## gaseous PBr3, name: phosphorus tribromide
ωB97M-V without VV10//ωB97X-D3(BJ) results
μ: 0.41 D
mean electronic polarisability at zero frequency: 13.9 Å^3

## an isolated pair of neutral F and Hg atoms, lowest electronic state found, positive if the Hg end is positive
scalar-relativistic r2SCAN results
dipole moment function μ(R) at R = 1.2 Å: -3.71 D
dipole moment function μ(R) at R = 1.3 Å: -2.26 D
dipole moment function μ(R) at R = 1.4 Å: -1.15 D
dipole moment function μ(R) at R = 1.5 Å: -0.25 D
dipole moment function μ(R) at R = 1.6 Å: 0.51 D
dipole moment function μ(R) at R = 1.8 Å: 1.78 D

## gaseous Sn(C7H15N2O)2 (C7H15N2O has SMILES CN(C)C([O-])=NC(C)(C)C), from the crystal with space group P-1, 2 formula units per primitive cell
rev-vdW-DF2 results
dipole moment μ: 3.76 D
lowest harmonic frequency: 25 cm⁻¹
mean r(Sn–O): 2.208 Å
mean r(Sn–N): 2.358 Å

## an isolated pair of neutral Cl and Cd atoms, lowest electronic state found, positive if the Cd end is positive
scalar-relativistic r2SCAN results
remark: the basis may hold a barely bound electron too tightly
dipole moment function μ(R) at R = 0.45 Å: -2.98 D